DFT results

At the r²SCAN level, N substituting for Ge (next to 2 Ge and 2 Si) in Sn2SiGe3 (Pmm2) (1 in 12) (remark: doubtful) shows a substitution energy of 1.76 eV. According to OFR2, Mg substituting for In (7-fold site) in Pt3In4 (R-3m) (1 in 16) (remark: doubtful: it includes the strain energy of another functional's geometry) has a substitution energy of -0.31 eV. At the GGA-PBEsol level, Mn substituting for V (site 1 of 2) in V3Cr5 (Cmmm) (1 in 12) shows a substitution energy of -0.11 eV. At the r²SCAN level, Bi substituting for Ge in Fe3Ge (Pm-3m) (1 in 8) (remark: doubtful: it includes the strain energy of another functional's geometry) shows a substitution energy of 2.56 eV. At the MACE-MPA-0 (machine-learned potential) level, an Ir_Fe center (8-fold site) in eta-Fe₅Si₃ (sublattice concentration 1/20) shows a substitution energy of 0.41 eV. At the r²SCAN+SOC level, Zr substituting for Ti in TiNiAl5 (R3m) (1 in 4) shows a substitution energy of 0.35 eV. According to GGA-PBEsol, an Ir_Rh center in V₆RhPt (Pm3̄) (sublattice concentration 1/4) has a substitution energy of -0.68 eV. At the GGA-PBEsol level, a Ni_Ag center (next to 4 Ag and 8 Au) in Au₂Ag₃ (I4/mmm) (sublattice concentration 1/15) shows a substitution energy of 0.60 eV. At the r²SCAN+rVV10 level, Pt substituting for Ag (5-fold site) in Ag2HPO4 (P3112) (1 in 6) shows a substitution energy of 1.75 eV. At the HSE level, a C_Ge center in SnGeSi₆ (Amm2) (sublattice concentration 1/4) shows a substitution energy of 2.06 eV. According to GGA-PBEsol, Cl substituting for O in LaYO3 (P-6m2) (1 in 18) has a substitution energy of 2.92 eV. According to MACE-MPA-0 (machine-learned potential), Zr substituting for Y in LaYOs4 (F-43m) (1 in 4) has a substitution energy of 0.17 eV. At the GGA-PBEsol level, a Se_O center (site 1 of 2) in Rh₂O₃(II) (sublattice concentration 1/24) (remark: doubtful: it includes the strain energy of another functional's geometry) shows a substitution energy of 3.57 eV. According to rVV10, a Sn_In center (site 1 of 5) in In₅Ga₃Te₂Se₆ (P1) (sublattice concentration 1/10) has a substitution energy of 0.89 eV. According to PET-OMat-S (machine-learned potential), a Zr_Sc center (site 2 of 2) in Sc₂Ga₂AlN₅ (R3m) (sublattice concentration 1/8) has a substitution energy of 0.83 eV. At the r²SCAN level, an Ag_Ti center in orthorhombic BaTiO₃ (sublattice concentration 1/8) shows a substitution energy of 11.37 eV.